Crystal; System; Theory; Remark; Result
Si dangling bond backed by three C near the nitrided SiO2/4H-SiC interface on the polar faces; 0.7 Å into the 4H-SiC from interface 1, the Si face, (0001), of 4H-SiC against nitrided SiO2, total charge +1, reaction: Si-H + H in a bond of the channel → bare Si + H2; HSE06 + transition-state theory with a kT/h prefactor; "one path at one site in one model; the bonds that change differ from those named; this method missed its lab check"; "log10 of the zero-point-corrected forward rate per second (at 125 °C) 6.1; log10 of the zero-point-corrected forward rate per second (at 400 °C) 9.1; log10 of the zero-point-corrected reverse rate per second (at 125 °C) -1.1; log10 of the zero-point-corrected reverse rate per second (at 400 °C) 4.9"
Si dangling-bond defect of the Si_2O≡Si type near the interface of SiO2 on Si(001); 1.2 Å into the Si from interface 1, total charge 0, reaction: Si-H + HF → Si-F + H2; HISS + transition-state theory with a kT/h prefactor; "one path at one site in one model; the reactants have a lower arrangement; not checked against measurements"; "log10 of the zero-point-corrected forward rate per second (at 125 °C) 0.2; log10 of the zero-point-corrected forward rate per second (at 400 °C) 5.6"